Simulation summary

transition-state theory on rev-vdW-DF2//r2SCAN+rVV10 gives the reaction [O]* + MoO2Cl2 → Cl* + [O]MoO2Cl* at a full inhibitor layer of butanoic acid (bound by nPrCOOH → C4H7O* + O* + ½ H2; 3.9 per nm²) on bare Mo(110) (1.54 nm² cell, gas at 10 Pa) (remark: not checked against measurements; the product can fall back, so it assumes a further step that takes 1 s; with estimated vibrations) a log10 of the net turnover frequency in s⁻¹ at 250 °C, neglecting competing reactions of -0.9, a log10 of the net turnover frequency in s⁻¹ at 400 °C, neglecting competing reactions of -3.9 and a log10 of the net turnover frequency in s⁻¹ at 550 °C, neglecting competing reactions of -5.7.